First-principles data

B2 Co2 Mg1 in I4/mmm, (101) slab, terminated by a half-occupied layer of Mg over Co
functional: DFT-r2SCAN
surface energy: 2.78 J/m²

ordered Mg₀.₂₅Zn₀.₇₅S in I4̄2m, S vacancy, in the growth that favours it most
functional: r2SCAN with HSE06 band edges
formation energy with Fermi level at valence band top (charge +2): -1.42 eV
formation energy with Fermi level at valence band top (charge +1): 0.63 eV
formation energy with Fermi level at valence band top (charge 0): 2.23 eV
formation energy with Fermi level at valence band top (charge -1): 5.45 eV
formation energy with Fermi level at valence band top (charge -2): 8.97 eV